## indium gallium aluminum phosphide InGaAl2P4 (P222_1), neutral P-on-In antisite defect (P_{In}), 32-atom cell
hybrid DFT (HSE06) results
calculated max. energy gap near EF: 0.611 eV
calculated occupied-unoccupied gap: 0.000 eV